DFT results

## PbSrTi2O6 [P4/mmm], at 4 GPa
PET-OMat-S (machine-learned potential) results
V/N: 12.1 A^3/atom

## Ti₄GaSn [P6̄m2]
HSE06 results
remark: doubtful: it includes the strain energy of another functional's geometry
formation energy from the elements: -0.39 eV atom⁻¹

## Nb₂PtAl₃ [P6₃/mmc]
HSE06 results
theoretical electronic band gap: 0.00 eV

## PtCu₆Ga [P6̄m2]
PBEsol results
formation energy from the elements: -0.13 eV atom⁻¹

## InAl₅P₆ [C222], -0.75% (001) biaxial strain
PET-MAD-S 1.6+D3(BJ) (machine-learned potential) results
E_strain: 0.816 meV atom⁻¹
average in-plane normal stress (+ tensile, − compressive): -0.871 GPa

## HgScAu [P6₃/mmc]
MACE-MPA-0 (machine-learned potential) results
formation energy from the elements: -0.56 eV atom⁻¹

## Ba₃Mg₂Cu₂As₄ [P3̄m1]
HSE06 results
theoretical direct gap Eg,dir: 1.212 eV
median photon energy hν for optical transitions: 4.006 eV

## CoPtPdSi3 [P4mm]
MACE-MPA-0 (machine-learned potential) results
remark: doubtful: it relaxed to a cell whose proportions differ from the given one's by over 8%; without LO-TO splitting
ω_max(Γ): 331 cm^-1

## TaMnIrNi [Pmmm]
r2SCAN results
remark: doubtful; without LO-TO splitting
ω_max(Γ): 270 cm^-1

## EuCo₄P₃ [P4/mmm]
r2SCAN results
remark: doubtful: it includes the strain energy of another functional's geometry
formation energy from the elements: -0.76 eV atom⁻¹

## Cr₄CoNiB₄ [Pmmm], -1% (100) biaxial strain
MACE-MPA-0 (machine-learned potential) results
V/N: 8.6 A^3/atom

## KMnVF₆ [P312], -1% (0001) biaxial strain
r2SCAN results
net magnetization: 0.78 μB per atom

## Mn4Fe2PbSn [P-4m2]
r2SCAN results
remark: not the ground state
net magnetization: 2.26 μB per atom

## HfTa₂W₈ [C2/m], uniaxial strain ∥ [001]: -0.75%
PET-OMat-S (machine-learned potential) results
V/N: 16.8 A^3/atom

## Sn3TeSeS4, sheet
HSE06@PBE results
theoretical electronic band gap: 1.67 eV

## Na₄In₄As₃P [P1]
PBEsol results
remark: doubtful: the gap is so narrow that the bands may be inverted
electron effective mass m*: 0.09 m₀

## C₁₀H₇N₃ [P1̄]
r²SCAN+D3(BJ) results
cell parameter a: 6.616 Å
unit-cell parameter b: 6.854 Å
unit-cell parameter c: 9.374 Å
D_calc: 1.397 g cm⁻³
mean nearest-neighbour distance: 1.149 Å
shortest H–neighbor distance in the first coordination shell: 1.013 Å

## Na₂HI [P4/mmm]
r²SCANh results
theoretical direct gap Eg,dir: 4.139 eV
median photon energy hν for optical transitions: 7.822 eV

## ZrIr₂SiGe [I4mm], uniaxial strain ∥ [001]: -3%
r2SCAN results
mean transverse strain ε_trans: 0.915 %

## KOsOBr4 [C2/m]
r²SCAN+D3(BJ) results
shortest Br–neighbor distance in the first coordination shell: 2.497 Å
distance from Br to its farthest first-shell neighbor: 2.525 Å

## Mo₃Se₄Te₂ [P3m1], external pressure of 4 GPa
HSE06+D3 results
V/N: 20.5 A^3/atom

## Cu3AuS2 [R32], +1.5% uniaxial strain along [0001]
N12-SX results
theoretical direct gap Eg,dir: 2.222 eV

## Li₂MgF₄ [Cmmm]
ωB97X results
theoretical electronic band gap: 15.26 eV

## MnAu₆Zn [C2/m]
PBEsol+DMFT results
highest long-lived on-site d-electron moment in the paramagnetic (PM) phase: 3.861 μ_B
maximum instantaneous local moment of a d shell: 3.944 μ_B